Computed values

[DFT (PBE)] Sn₃GeO₈ (space group Immm): a-axis lattice constant = 6.313 Å, b lattice parameter = 6.713 Å, lattice parameter c = 6.730 Å, theoretical density = 6.483 g/cm3, mean nearest-neighbour distance = 1.991 Å, minimum distance from Sn to its nearest neighbors = 2.036 Å
[DFT (PBE)] SnGe₇Si₂ (space group R3m): a-axis lattice constant = 4.090 Å, lattice parameter c = 50.25 Å, theoretical density = 4.677 g/cm3, mean nearest-neighbour distance = 2.485 Å, minimum distance from Si to its nearest neighbors = 2.433 Å, d_max from Si to its first coordination shell = 2.628 Å
[DFT (PBE)] Hf₃TiO₈ (space group C222): a-axis lattice constant = 5.587 Å, b lattice parameter = 10.40 Å, lattice parameter c = 5.593 Å, theoretical density = 7.272 g/cm3, mean nearest-neighbour distance = 2.017 Å
[DFT (PBE)] Ta₃Mn₈Al (space group P3m1): a-axis lattice constant = 4.760 Å, lattice parameter c = 7.858 Å
[PBE+D3(BJ)] Pt₃S₂Se₄ (space group P3m1), +0.5% biaxial strain in the (0001) plane: a-axis lattice constant = 3.727 Å, lattice parameter c = 14.16 Å, theoretical density = 9.411 g/cm3, mean nearest-neighbour distance = 2.481 Å, minimum distance from Se to its nearest neighbors = 2.505 Å, d_max from Se to its first coordination shell = 2.516 Å
[DFT (PBE)] cubic SrHfO₃, at 4 GPa: a-axis lattice constant = 4.107 Å, theoretical density = 7.532 g/cm3, mean nearest-neighbour distance = 2.223 Å, minimum distance from Hf to its nearest neighbors = 2.053 Å, d_max from Hf to its first coordination shell = 2.053 Å, volumetric strain = -2.304 %; vs measured: SrHfO3 (E2_1 (perovskite type), Pm-3m) at ambient pressure: a = 4.08 Å; SrHfO3 (perovskite) at ambient pressure: density = 7.74 g/cm³ (from unit-cell volume)
[DFT (PBEsol)] Al₂PBi (space group R3̄m), -2.4% biaxial strain in the (0001) plane: a-axis lattice constant = 3.602 Å, lattice parameter c = 21.39 Å, theoretical density = 6.092 g/cm3, mean nearest-neighbour distance = 2.625 Å, minimum distance from Bi to its nearest neighbors = 3.018 Å, d_max from Bi to its first coordination shell = 3.018 Å
[r2SCAN meta-GGA] Hf₂Zr₂C₃N (space group R3̄m), -0.5% biaxial strain in the (0001) plane: a-axis lattice constant = 3.270 Å, lattice parameter c = 32.28 Å, theoretical density = 9.820 g/cm3, mean nearest-neighbour distance = 2.283 Å, minimum distance from N to its nearest neighbors = 2.332 Å, d_max from N to its first coordination shell = 2.332 Å
[DFT (PBEsol)] Mg₄MnO₅ (space group I4/mmm): a-axis lattice constant = 2.995 Å, lattice parameter c = 21.40 Å, theoretical density = 4.018 g/cm3, mean nearest-neighbour distance = 2.103 Å, minimum distance from Mn to its nearest neighbors = 2.117 Å, d_max from Mn to its first coordination shell = 2.212 Å
[r2SCAN meta-GGA] Cd₅HgTe₆ (space group C2/m): a-axis lattice constant = 22.42 Å, b lattice parameter = 4.308 Å, lattice parameter c = 7.729 Å, theoretical density = 7.162 g/cm3, mean nearest-neighbour distance = 2.860 Å, ∠(a, c) of the conventional cell = 108.3 deg
[DFT (PBE)] CoNi₃B₂ (space group C2): a-axis lattice constant = 6.534 Å, b lattice parameter = 4.972 Å, lattice parameter c = 6.532 Å, theoretical density = 8.135 g/cm3, mean nearest-neighbour distance = 2.112 Å, ∠(a, c) of the conventional cell = 99.10 deg
[PBE+U] RbVReO₆ (space group Ima2): a-axis lattice constant = 7.042 Å, b lattice parameter = 9.694 Å, lattice parameter c = 8.265 Å
[DFT (PBEsol)] SnSi₅C₆ (space group Cm), +2.4% biaxial strain in the (001) plane: a-axis lattice constant = 16.84 Å, b lattice parameter = 3.234 Å, lattice parameter c = 5.433 Å, theoretical density = 3.975 g/cm3, mean nearest-neighbour distance = 1.915 Å, minimum distance from Si to its nearest neighbors = 1.844 Å
[DFT (PBEsol)] NiAg₃In₈ (space group C2), +1% uniaxial strain along [001]: a-axis lattice constant = 8.696 Å, b lattice parameter = 6.721 Å, lattice parameter c = 8.758 Å, theoretical density = 8.644 g/cm3, mean nearest-neighbour distance = 2.785 Å, minimum distance from In to its nearest neighbors = 2.741 Å
[DFT (PBE)] MgCdSn₂O₆ (space group R3): a-axis lattice constant = 5.455 Å, lattice parameter c = 14.65 Å, theoretical density = 6.205 g/cm3, mean nearest-neighbour distance = 2.094 Å
[DFT (PBEsol)] VTiCN (space group P4/mmm), +2% uniaxial strain along [001]: a-axis lattice constant = 2.954 Å, lattice parameter c = 4.225 Å, theoretical density = 5.623 g/cm3, mean nearest-neighbour distance = 2.089 Å, minimum distance from C to its nearest neighbors = 2.089 Å, d_max from C to its first coordination shell = 2.112 Å